DFT results

According to rev-vdW-DF2, the band of the O-H stretch of weakly hydrogen-bonded OH bonded to Si (the higher in wavenumber of 2 such; 2 modes per cell) at the reacting site before the step O-SiMe3* + WF6 → O-WF5* + SiMe3F (earlier: SiMe3(NMe2) binds at O-H and loses NMe2 as HNMe2) on α-cristobalite SiO2(101) with a single-silanol density of 4.9 nm⁻² (1.6 nm² per periodic cell) (remark: such values missed their lab check in r2SCAN+rVV10) has an intensity-weighted harmonic frequency ΣI_iω_i/ΣI_i of 3608 cm⁻¹.